DFT results

GGA-PBE gives GaAlN$_{2}$ (Cm) (Cm order with 44% unlike pairs) an energy measured from that of the Cm ordering with an unlike-pair fraction of 56% of 1.454 meV per atom. GGA-PBEsol predicts that MgZnO$_{2}$ (Cm) has an energy measured from that of the Cm ordering with an unlike-pair fraction of 56% of 0.680 meV per atom.